Simulation summary

monoclinic ordered In0.25Ga0.75P0.5As0.5 (space group Cm) was studied in GGA-PBEsol, where its formation energy equals -0.3 eV/atom.